| compound | symmetry | functional | formation energy [eV atom⁻¹] |
|---|---|---|---|
| RhAgP2Se6 | P2/c, No. 13 | r2SCAN+rVV10 | -0.29 |
| Sr4ZrRu3O12 | P21/c | DFT-r2SCAN | -2.43 |
| CsNiMnF6 | Imma | r2SCAN+U | -2.75 |
| SrPtAl3 | I4mm | r2SCAN+rVV10 | -0.71 |